Calculated properties

| Formula | Symmetry | Case | Method | Calculated band gap [eV] |
|---|---|---|---|---|
| InS4Sb | P2/m | -1% uniaxial strain along [010] | DFT-LDA | 0.23 |
| La2MgO6Si | I4/m | +1.2% biaxial strain in the (001) plane | DD-r2SCANH+SOC | 5.96 |